DFT results

At the PBEsol level, the (001) surface of β-FeB in Pnma (8.0 Å film) (remark: doubtful: it includes the strain energy of another functional's geometry) shows an E_surf of 3.68 J m⁻².

According to PBEsol, the (11-20) surface of hexagonal AlCo in P-6m2 (8.1-Å-thick slab) has an E_surf of 2.21 J m⁻².

At the PBE level, the (100) surface of monoclinic Ru2GaP in P2_1 (14.1-Å-thick slab) (remark: doubtful: it includes the strain energy of another functional's geometry) shows an E_surf of 1.92 J m⁻².

At the PBEsol level, the (11-20) surface of Ti2TaW3 in P3m1 (6.7 Å film) shows an E_surf of 2.83 J m⁻².

According to PBEsol, the (100) surface of orthorhombic Ni2CuSn in Ama2 (6.4-Å-thick slab) has an E_surf of 1.43 J m⁻².

According to PET-OMat-S (machine-learned potential), the (10-10) surface of trigonal LuF3 in P-3m1 (13.2-Å-thick slab) has an E_surf of 0.33 J m⁻².

According to MACE-MPA-0 (machine-learned potential), the (111) surface of L12 LuGa3 (12.0-Å-thick slab) has an E_surf of 0.90 J m⁻².

According to PBE+D3, the (11-20) surface of trigonal Mg2ZnS3 in P-3m1 (9.1-Å-thick slab) (remark: doubtful: it includes the strain energy of another functional's geometry) has an E_surf of 1.11 J m⁻².